When the SrGe₂F₆(201) surface [C2/m, #12] (F termination above GeF₂, from the bulk band edges) is calculated with r²SCAN+rVV10, the E_vac − E_VBM is 6.6 eV. When the (001) surface of alpha-Cu3V2O8 [P-1] (ending in O over O and Cu) is calculated with DFT (r2SCAN), the local magnetic moment of the topmost Cu atoms is 0.61 μ_B. We ran r²SCAN with HSE06 band edges on H in an interstitial position in Lu₃AlO₆ [Cmc2₁, #36] (in the growth environment that most promotes this defect) and found that its formation energy in the +1 charge state with the Fermi level at the valence band maximum is -1.41 eV and its formation energy in the -1 charge state with the Fermi level at the valence band maximum is 5.21 eV. We ran hybrid DFT (HSE06) on diffusion of interstitial Ni in YF₃ (yttrium fluoride) [Pnma, #62] (orthorhombic, q = +2, unpaired electrons: 2) and found that its E_mig along [0 1 0] is 1.85 eV. We ran PBE0 on a missing O atom complexed with S replacing O in monoclinic hafnium oxide [P2₁/c, #14] (remark: S_O–v_O(+6) is lower with its parts further apart; S_O–v_O(+6) has rearranged away from the named sites; S_O–v_O(+6) may not be converged; the host may rearrange around S_O–v_O(+6); a level of S_O–v_O may be missing) and found that its (6+/4+) thermodynamic transition level above the valence band edge is 1.04 eV. When O replacing S in AgAlP₂S₆ [Fdd2, #43] (16b lattice site, (x, y, z) = (0.03, 0.27, 0.66), growth limit where this defect forms most easily) is calculated with r²SCAN with HSE06 band edges (remark: further charges may be stable), the formation energy in the 0 charge state with the Fermi level at the valence band maximum is 0.71 eV. When Sr5Bi2Te2S6 [P-3m1] is calculated with r²SCAN+rVV10, the energy per unit area required to peel a layer from the bulk is 18.0 meV/Å^2, the exfoliation energy E_exf is 19 meV per atom and the ionisation energy I of the free-standing layer is 5.91 eV. When the GdTl(100) surface [P4/mmm, #123] (a half layer of Gd termination above Tl) is calculated with DFT (r2SCAN), the WF is 3.2 eV. When a substitutionally disordered alloy of Y₀.₂₅La₀.₇₅VO₄ [I4₁/amd, #141] is calculated with DFT (r2SCAN), the cell volume per atom is 15 Å3/atom. We ran DFT (r2SCAN) on the Ca₂PdPtZn(011) surface [Imm2, #44] (Zn termination above Pt) and found that its WF is 3.8 eV. We ran r²SCAN with HSE06 band edges on Ba vacancy in Ba2Sn [Pnma] (site 4c at 0.02 0.25 0.18, in the growth that favours it most) and found that its formation energy in the +2 charge state with the Fermi level at the valence band maximum is 2.23 eV, its formation energy in the 0 charge state with the Fermi level at the valence band maximum is 1.73 eV, its formation energy in the -1 charge state with the Fermi level at the valence band maximum is 1.74 eV and its formation energy in the -2 charge state with the Fermi level at the valence band maximum is 1.76 eV. When the BiCuSe₂(100) surface [Pnma, #62] (Se termination above Se and Bi, from the bulk band edges) is calculated with r²SCAN+rVV10, the E_vac − E_VBM is 4.4 eV.